1. Hg2AuCu in P4/mmm: WC (remark: doubtful: it includes the strain energy of another functional's geometry) mixing energy relative to Au3Cu and Hg3Cu in the Pm-3m structure -9.202 meV per atom